Cu3Au-type TiPt<sub>3</sub>; r²SCAN+rVV10; density of states within about 0.4 eV of the Fermi level 0.667 states/eV per atom
SrMg<sub>2</sub>PtIn (I4mm), In<sub>Pt</sub><sup>0</sup> defect, supercell of 25 atoms; DFT (r2SCAN); density of states within about 0.4 eV of the Fermi level 0.502 states/eV per atom